{"formula": "ordered Zr0.75Ti0.25Sb", "sg": "P3m1, trigonal", "xc": "PBEsol", "lowest ω_opt(Γ) (< 0 if imaginary) [cm-1]": 86.17}
{"formula": "HfKCs2OF5", "sg": "I4mm, tetragonal", "xc": "PBEsol", "remark": "doubtful: two programs disagree under PBEsol", "directionally averaged hole effective mass (harmonic mean) [m_0]": 3.432}
{"formula": "AgTbS2", "sg": "R-3m, rhombohedral", "xc": "HSE06", "largest atomic spin magnetic moment [μB]": 5.891}
{"formula": "C2H6Cd", "sg": "P21/c, monoclinic", "case": "under an applied pressure of 4 GPa", "xc": "SCAN0", "calculated band gap [eV]": 5.8}
{"formula": "CaCuO2", "sg": "Cmmm", "case": "+1.5% biaxial strain in the (010) plane", "xc": "HISS", "remark": "doubtful", "calculated band gap [eV]": 0.2, "measured": "unstrained CaCuO2 (P4/mmm): band gap = 1.5 eV"}
{"formula": "ordered InAlSb0.5P2.5", "sg": "I-4m2, tetragonal", "xc": "MACE-MPA-0 (machine-learned potential)", "volume [Å³/atom]": 25}
{"formula": "Hg2SiSe4", "sg": "I-42m, tetragonal", "xc": "SG4", "remark": "without LO-TO splitting", "highest phonon wavenumber at q = 0 (without LO–TO splitting) [cm-1]": 419}
{"formula": "AuPd", "sg": "Fd-3m, cubic", "xc": "vdW-DF-C09", "calculated band gap [eV]": 0.0}